DFT results

With r2SCAN molecular dynamics, we obtain for one impact of a neutral 50 eV Ar atom on (100)-oriented Si0.5Ge0.5 (2×1 surface reconstruction, termination of 1 Cl/dimer atom) (incidence at 75° to the normal, projectile path 1.85 Å from Cl raised 1.9 Å above the top and 1.08 Å from Cl raised 2.0 Å above the top, 0 K slab, depths from the highest atom of the host, negative above it) (remark: one trajectory, not a mean) a change in potential energy ΔU at t = 180.9 fs of 4.49 eV, a change in potential energy ΔU at t = 223.9 fs of 4.25 eV and a change in potential energy ΔU at t = 559.9 fs of 2.63 eV.
Calculations on one impact of a neutral 50 eV Ar atom on amorphous SiO2 with 1.4 free OH per nm² (incident at 30° from the normal, on a line that passes 1.65 Å from O 0.6 Å below the top and 1.90 Å from Si 1.2 Å below the top, slab at 0 K, depths below the host's highest atom, negative above it) with r2SCAN molecular dynamics (remark: one trajectory, not a mean; a learned potential made the glass) yield a change in potential energy ΔU at t = 0.8 fs of -0.02 eV, a change in potential energy ΔU at t = 5 fs of 0.09 eV, a change in potential energy ΔU at t = 9.2 fs of 0.77 eV, a change in potential energy ΔU at t = 13.5 fs of 2.82 eV, a change in potential energy ΔU at t = 17.8 fs of 4.01 eV and a change in potential energy ΔU at t = 22.3 fs of 3.21 eV.
With r2SCAN molecular dynamics, we obtain for one impact of a neutral 25 eV Ne atom on initially bare Si(100), with buckled dimers (p(2×2)), after adding 13.5 F per nm² (incident along the normal, on a line that passes 0.72 Å from F 1.0 Å above the top and 1.81 Å from Si 0.2 Å below the top, slab at 0 K, depths below the host's highest atom, negative above it) (remark: one trajectory, not a mean) a change in potential energy ΔU at t = 0.8 fs of 0.01 eV, a change in potential energy ΔU at t = 5 fs of 0.17 eV, a change in potential energy ΔU at t = 9.3 fs of 2.62 eV, a change in potential energy ΔU at t = 13.2 fs of 9.45 eV, a change in potential energy ΔU at t = 14.4 fs of 9.31 eV and a change in potential energy ΔU at t = 20.9 fs of 5.18 eV.
With r2SCAN molecular dynamics, we obtain for the recoil ejection of Hf from the surface of (-111) surface of monoclinic HfO2, originally clean, then dosed with 0.8 HF per nm² (kick along the outward normal to Hf, 6 Hf-O and 1 Hf-F bonds to the surface, 1.71 Å below the highest atom, 1.31 nm² cell at 0 K, one trajectory at 25.3 eV recoil) a change in potential energy ΔU at t = 10.3 fs of 1.86 eV, a change in potential energy ΔU at t = 20.8 fs of 4.79 eV, a change in potential energy ΔU at t = 32.8 fs of 7.25 eV, a change in potential energy ΔU at t = 44.8 fs of 10.04 eV, a change in potential energy ΔU at t = 61.3 fs of 12.55 eV and a change in potential energy ΔU at t = 81.92 fs of 13.09 eV.
With r2SCAN molecular dynamics, we obtain for the recoil ejection of F from the surface of (100)-oriented aluminum with 18.9 × 10¹⁴ fluorine atoms/cm² added to its bare surface (9.075 eV F recoil perpendicular to and away from the surface, site 0.01 Å below the outermost atom, 1 F–Al surface bond, cell area 1.27 nm², 0 K, one run) a change in potential energy ΔU at t = 5.75 fs of 1.28 eV, a change in potential energy ΔU at t = 12.21 fs of 3.05 eV, a change in potential energy ΔU at t = 18.4 fs of 4.25 eV, a change in potential energy ΔU at t = 27.13 fs of 5.43 eV, a change in potential energy ΔU at t = 37.36 fs of 6.21 eV and a change in potential energy ΔU at t = 50.8 fs of 6.56 eV.